First-principles data

Q: What does PET-OMat-S (machine-learned potential) give for Cu₂BeGeS₄ [I-4]?
A: The elastic constant C44 is 54.50 GPa, the Poisson's ratio ν_H in the Hill approximation is 0.283, the polycrystalline longitudinal sound velocity is 5.821 km s⁻¹, the isotropic aggregate V_S is 3.200 km s⁻¹ and the Debye temperature from elastic constants is 409.2 K.

Task: estimate the MACE-MPA-0 (machine-learned potential) result for AlPtMn [P6₃/mmc].
Answer: elastic constant C44 25.96 GPa, Poisson's ratio ν_H in the Hill approximation 0.360, polycrystalline longitudinal sound velocity 4.534 km s⁻¹, isotropic aggregate V_S 2.120 km s⁻¹ and Debye temperature from elastic constants 289.7 K

Q: What does MEAM (force field) give for Mn5CoNi [R3m]?
A: The elastic constant C44 is 39.33 GPa, the Poisson's ratio ν_H in the Hill approximation is 0.354, the polycrystalline longitudinal sound velocity is 5.301 km s⁻¹, the isotropic aggregate V_S is 2.517 km s⁻¹ and the Debye temperature from elastic constants is 368.0 K.

Task: estimate the GGA-PBEsol result for Pt4CoNi5 [P4/mmm].
Answer: elastic constant C44 139.6 GPa, Poisson's ratio ν_H in the Hill approximation 0.315, polycrystalline longitudinal sound velocity 5.060 km s⁻¹, isotropic aggregate V_S 2.628 km s⁻¹ and Debye temperature from elastic constants 378.3 K

Q: What does PET-OMat-S (machine-learned potential) give for AuMn₄C₂As [P-6m2]?
A: The elastic constant C44 is 54.00 GPa, the Poisson's ratio ν_H in the Hill approximation is 0.356, the polycrystalline longitudinal sound velocity is 5.251 km s⁻¹, the isotropic aggregate V_S is 2.484 km s⁻¹ and the Debye temperature from elastic constants is 366.1 K.

Task: estimate the EAM (force field) result for Fe₈Ti₃Mg [R3m].
Answer: elastic constant C44 75.70 GPa, Poisson's ratio ν_H in the Hill approximation 0.301, polycrystalline longitudinal sound velocity 6.711 km s⁻¹, isotropic aggregate V_S 3.580 km s⁻¹ and Debye temperature from elastic constants 498.1 K

Task: estimate the SevenNet-l3i5 (machine-learned potential) result for Co₇Fe [P-6m2].
Answer: elastic constant C44 69.36 GPa, Poisson's ratio ν_H in the Hill approximation 0.234, polycrystalline longitudinal sound velocity 4.809 km s⁻¹, isotropic aggregate V_S 2.832 km s⁻¹ and Debye temperature from elastic constants 422.5 K

Task: estimate the SevenNet-0 (machine-learned potential) result for ordered Mg₀.₄Cd₀.₂Zn₀.₄S [I-4m2].
Answer: elastic constant C44 30.98 GPa, Poisson's ratio ν_H in the Hill approximation 0.330, polycrystalline longitudinal sound velocity 5.194 km s⁻¹, isotropic aggregate V_S 2.616 km s⁻¹ and Debye temperature from elastic constants 309.4 K

Task: estimate the PET-OMat-S (machine-learned potential) result for GaBP₂ [R3m].
Answer: elastic constant C44 61.35 GPa, Poisson's ratio ν_H in the Hill approximation 0.227, estimated Vickers hardness (empirical correlation) 10.50 GPa, polycrystalline longitudinal sound velocity 7.306 km s⁻¹, isotropic aggregate V_S 4.340 km s⁻¹ and Debye temperature from elastic constants 567.5 K

Q: What does SevenNet-0 (machine-learned potential) give for Cs2IrCl2Br4 [I4/mmm]?
A: The elastic constant C44 is 3.25 GPa, the Poisson's ratio ν_H in the Hill approximation is 0.364, the polycrystalline longitudinal sound velocity is 1.776 km s⁻¹, the isotropic aggregate V_S is 0.822 km s⁻¹ and the Debye temperature from elastic constants is 83.63 K.

Task: estimate the Stillinger-Weber (force field) result for ordered ZnS₀.₂₅Se₀.₅Te₀.₂₅ [R3m].
Answer: elastic constant C44 30.58 GPa, Poisson's ratio ν_H in the Hill approximation 0.320, polycrystalline longitudinal sound velocity 5.184 km s⁻¹, isotropic aggregate V_S 2.668 km s⁻¹ and Debye temperature from elastic constants 309.7 K

Task: estimate the MACE-MPA-0 (machine-learned potential) result for YPd5S [P4/mmm].
Answer: elastic constant C44 31.91 GPa, Poisson's ratio ν_H in the Hill approximation 0.356, polycrystalline longitudinal sound velocity 4.281 km s⁻¹, isotropic aggregate V_S 2.027 km s⁻¹ and Debye temperature from elastic constants 264.2 K

Task: estimate the r²SCAN result for Cu₆LuN₈ [Fm-3m] (on the lattice of LuCu6O8).
Answer: elastic constant C44 37.33 GPa, maximum spin magnetic moment on a single atom 0.371 Bohr magnetons, Poisson's ratio ν_H in the Hill approximation 0.380, polycrystalline longitudinal sound velocity 5.622 km s⁻¹, isotropic aggregate V_S 2.475 km s⁻¹ and Debye temperature from elastic constants 355.0 K

Q: What does SevenNet-0 (machine-learned potential) give for CuPt₁₂Ti₃ [P4/mmm] (on the lattice of Mn3Pt12Cu)?
A: The elastic constant C44 is 60.57 GPa, the Poisson's ratio ν_H in the Hill approximation is 0.393, the polycrystalline longitudinal sound velocity is 4.203 km s⁻¹, the isotropic aggregate V_S is 1.764 km s⁻¹ and the Debye temperature from elastic constants is 239.9 K.

Q: What does PET-OMat-S (machine-learned potential) give for ordered In₀.₂₅Al₀.₇₅As₀.₈₇₅Sb₀.₁₂₅ [P3m1]?
A: The elastic constant C44 is 27.46 GPa, the Poisson's ratio ν_H in the Hill approximation is 0.268, the estimated Vickers hardness (empirical correlation) is 4.732 GPa, the polycrystalline longitudinal sound velocity is 4.854 km s⁻¹, the isotropic aggregate V_S is 2.731 km s⁻¹ and the Debye temperature from elastic constants is 306.8 K.

Q: What does PET-OMAD-S (machine-learned potential) give for Bi₃InAu₂ [P4/mmm]?
A: The elastic constant C44 is 15.76 GPa, the Poisson's ratio ν_H in the Hill approximation is 0.440, the polycrystalline longitudinal sound velocity is 2.462 km s⁻¹, the isotropic aggregate V_S is 0.804 km s⁻¹ and the Debye temperature from elastic constants is 93.50 K.

Q: What does MACE-MPA-0 (machine-learned potential) give for TiAlAgTe₄ [I-4]?
A: The elastic constant C44 is 10.21 GPa, the Poisson's ratio ν_H in the Hill approximation is 0.307, the polycrystalline longitudinal sound velocity is 2.285 km s⁻¹, the isotropic aggregate V_S is 1.206 km s⁻¹ and the Debye temperature from elastic constants is 123.9 K.

Task: estimate the MACE-MPA-0 (machine-learned potential) result for CoNiGeSi3 [R3m].
Answer: elastic constant C44 46.23 GPa, Poisson's ratio ν_H in the Hill approximation 0.346, polycrystalline longitudinal sound velocity 6.461 km s⁻¹, isotropic aggregate V_S 3.132 km s⁻¹ and Debye temperature from elastic constants 437.3 K

Task: estimate the BLYP result for IrIn2 [Fm-3m].
Answer: elastic constant C44 29.09 GPa, Poisson's ratio ν_H in the Hill approximation 0.352, polycrystalline longitudinal sound velocity 3.518 km s⁻¹, isotropic aggregate V_S 1.682 km s⁻¹ and Debye temperature from elastic constants 197.0 K

Task: estimate the GGA-PBEsol result for CdAsP [R3m].
Answer: elastic constant C44 8.22 GPa, Poisson's ratio ν_H in the Hill approximation 0.395, polycrystalline longitudinal sound velocity 3.278 km s⁻¹, isotropic aggregate V_S 1.364 km s⁻¹ and Debye temperature from elastic constants 169.1 K

Task: estimate the MACE-MPA-0 (machine-learned potential) result for Ni₉Co₂Rh [P4/mmm].
Answer: elastic constant C44 136.0 GPa, Poisson's ratio ν_H in the Hill approximation 0.297, polycrystalline longitudinal sound velocity 6.232 km s⁻¹, isotropic aggregate V_S 3.348 km s⁻¹ and Debye temperature from elastic constants 496.2 K

Task: estimate the EAM (force field) result for AlTaTi [P6₃/mmc].
Answer: elastic constant C44 12.12 GPa, Poisson's ratio ν_H in the Hill approximation 0.391, polycrystalline longitudinal sound velocity 4.369 km s⁻¹, isotropic aggregate V_S 1.848 km s⁻¹ and Debye temperature from elastic constants 236.3 K

Q: What does SevenNet-l3i5 (machine-learned potential) give for Ga₃Rh₂RuSc₃ [P-62m]?
A: The elastic constant C44 is 20.16 GPa, the Poisson's ratio ν_H in the Hill approximation is 0.423, the polycrystalline longitudinal sound velocity is 4.753 km s⁻¹, the isotropic aggregate V_S is 1.734 km s⁻¹ and the Debye temperature from elastic constants is 229.8 K.

Q: What does GGA-PBEsol give for Fe9Co2Pt [P4/mmm]?
A: The elastic constant C44 is 138.7 GPa, the Poisson's ratio ν_H in the Hill approximation is 0.304, the polycrystalline longitudinal sound velocity is 5.905 km s⁻¹, the isotropic aggregate V_S is 3.132 km s⁻¹ and the Debye temperature from elastic constants is 461.3 K.

Q: What does PET-OMAD-S (machine-learned potential) give for Bi₂Ag₂CaLi₂ [R-3m]?
A: The elastic constant C44 is 13.96 GPa, the Poisson's ratio ν_H in the Hill approximation is 0.292, the polycrystalline longitudinal sound velocity is 3.024 km s⁻¹, the isotropic aggregate V_S is 1.640 km s⁻¹ and the Debye temperature from elastic constants is 193.2 K.

Q: What does LDA give for LiBrF₆ [R-3m]?
A: The elastic constant C44 is -548.1 GPa.

Q: What does PET-OMat-S (machine-learned potential) give for Co₃Ti₅ [P4/mmm]?
A: The elastic constant C44 is 62.71 GPa, the Poisson's ratio ν_H in the Hill approximation is 0.323, the polycrystalline longitudinal sound velocity is 5.995 km s⁻¹, the isotropic aggregate V_S is 3.066 km s⁻¹ and the Debye temperature from elastic constants is 424.1 K.

Q: What does MACE-MPA-0 (machine-learned potential) give for ordered CsSrP₀.₅As₀.₅ [P4mm]?
A: The elastic constant C44 is 4.48 GPa, the Poisson's ratio ν_H in the Hill approximation is 0.307, the polycrystalline longitudinal sound velocity is 2.684 km s⁻¹, the isotropic aggregate V_S is 1.415 km s⁻¹ and the Debye temperature from elastic constants is 138.3 K.

Task: estimate the GGA-PBEsol result for Sb₄Te₃ [R-3m].
Answer: elastic constant C44 42.90 GPa, Poisson's ratio ν_H in the Hill approximation 0.258, polycrystalline longitudinal sound velocity 3.426 km s⁻¹, isotropic aggregate V_S 1.956 km s⁻¹ and Debye temperature from elastic constants 206.1 K

Q: What does Stillinger-Weber (force field) give for ordered Hg₀.₅Zn₀.₅Se₀.₅Te₀.₅ [P3m1]?
A: The elastic constant C44 is 18.53 GPa, the Poisson's ratio ν_H in the Hill approximation is 0.339, the polycrystalline longitudinal sound velocity is 3.349 km s⁻¹, the isotropic aggregate V_S is 1.653 km s⁻¹ and the Debye temperature from elastic constants is 181.9 K.

Task: estimate the PET-OMat-S (machine-learned potential) result for Al₂AgAsSe₂ [I-4m2].
Answer: elastic constant C44 27.95 GPa, Poisson's ratio ν_H in the Hill approximation 0.314, polycrystalline longitudinal sound velocity 4.430 km s⁻¹, isotropic aggregate V_S 2.308 km s⁻¹ and Debye temperature from elastic constants 263.7 K

Task: estimate the PET-OMAD-S (machine-learned potential) result for ordered Ti₃Sc₀.₅In₀.₅N [P4/mmm].
Answer: elastic constant C44 67.85 GPa, Poisson's ratio ν_H in the Hill approximation 0.321, polycrystalline longitudinal sound velocity 6.408 km s⁻¹, isotropic aggregate V_S 3.287 km s⁻¹ and Debye temperature from elastic constants 449.3 K